Calculations on Cs2SnBr3ClI2 [Fmm2] with HSE06 hybrid DFT yield an excess enthalpy over a mechanical mixture of I4/mmm Cs₂SnBr₄I₂ and I4/mmm Cs₂SnCl₄I₂ of 1.101 meV/atom.